When a neutral N vacancy in rock-salt ZrN in Fm-3m is calculated with r2SCAN meta-GGA, the M_tot(with vacancy) − M_tot(pristine) is 0.00 Bohr magnetons.
We ran r2SCAN meta-GGA on a neutral cobalt monovacancy (V(Co)) in Mn₄Co₄Rh₄SnSb₃ in P4̄3m, no. 215 and found that its M_tot(with vacancy) − M_tot(pristine) is -2.9 Bohr magnetons.
When a neutral O vacancy in Li2Mg9HfW4O24 in R3 is calculated with r2SCAN+U, the M_tot(with vacancy) − M_tot(pristine) is 0.00 Bohr magnetons.
We ran r2SCAN meta-GGA on a neutral O vacancy in Ag2BeSiO4 in Pc and found that its M_tot(with vacancy) − M_tot(pristine) is 0.00 Bohr magnetons.
We ran r2SCAN meta-GGA on a neutral zirconium monovacancy (V(Zr)) in Zr₈Rh₄B₁₉ in P3̄m1, no. 164 and found that its M_tot(with vacancy) − M_tot(pristine) is 0.00 Bohr magnetons.
We ran r2SCAN meta-GGA on a neutral oxygen monovacancy (V(O)) in Sr₂ZrTaO₆ in P2₁/c, no. 14 and found that its M_tot(with vacancy) − M_tot(pristine) is 1.9 Bohr magnetons.
We ran r2SCAN meta-GGA on a neutral oxygen monovacancy (V(O)) in LiGaWTeO₈ in P2, no. 3 and found that its M_tot(with vacancy) − M_tot(pristine) is 0.00 Bohr magnetons.
We ran r2SCAN meta-GGA on a neutral oxygen monovacancy (V(O)) in GdCu₂O₄ in C2/c, no. 15 and found that its M_tot(with vacancy) − M_tot(pristine) is 0.00 Bohr magnetons.
When a neutral niobium monovacancy (V(Nb)) in Ca₂YNbO₆ in P2₁/c, no. 14 is calculated with r2SCAN meta-GGA, the M_tot(with vacancy) − M_tot(pristine) is 1 Bohr magnetons.
When a neutral copper monovacancy (V(Cu)) in La₃CuSnSe₃ in Cc, no. 9 is calculated with r2SCAN meta-GGA, the M_tot(with vacancy) − M_tot(pristine) is 0.98 Bohr magnetons.
We ran r2SCAN+rVV10 on a neutral sulfur monovacancy (V(S)) in Ba₈CoFe₃S₁₆ in Pm, no. 6 and found that its M_tot(with vacancy) − M_tot(pristine) is 0.20 Bohr magnetons.
When a neutral lutetium monovacancy (V(Lu)) in LuYAl₂O₆ in Pmn2₁, no. 31 is calculated with r2SCAN meta-GGA, the M_tot(with vacancy) − M_tot(pristine) is 3 Bohr magnetons.
When a neutral manganese monovacancy (v(Mn)) in Mg₆VMn₃Fe₅H₃₀ in P1, no. 1 is calculated with r2SCAN meta-GGA, the M_tot(with vacancy) − M_tot(pristine) is -7 Bohr magnetons.
We ran r2SCAN meta-GGA on a neutral oxygen monovacancy (V(O)) in Ca₃LaHf₄O₁₂ in Pm, no. 6 and found that its M_tot(with vacancy) − M_tot(pristine) is 0.00 Bohr magnetons.
We ran r2SCAN meta-GGA on a neutral O vacancy in Li3VO4 in Pmn21 and found that its M_tot(with vacancy) − M_tot(pristine) is 0.00 Bohr magnetons.
When a neutral selenium monovacancy (V(Se)) in Sr₄MgSiTe₂Se in P4/nmm, no. 129 is calculated with r2SCAN+rVV10, the M_tot(with vacancy) − M_tot(pristine) is 0.00 Bohr magnetons.